Calculated properties

Task: estimate the MACE-MPA-0 (machine-learned potential) result for W₄IrPtNi₂Al₈ in Fmm2 (remark: doubtful: it relaxed to a cell whose proportions differ from the given one's by over 8%; without LO-TO splitting).
Answer: maximum zone-center phonon frequency (no LO-TO splitting) 336 1/cm

Task: estimate the rVV10 result for HfRh₄In₂Si in P4/mmm (-1% equibiaxial strain in (001)).
Answer: calculated band gap E_g 0.00 eV

Q: What does MN15-L give for Ge₂SbTe₂Se in Pm?
A: The electronic density of states near the Fermi level (within about 0.4 eV) is 0.214 states/eV per atom.

Task: estimate the CHGNet 0.3.0 (machine-learned potential) result for K₂BaIrO₅ in Immm (at 4 gigapascals).
Answer: cell volume per atom 15.7 Å³ per atom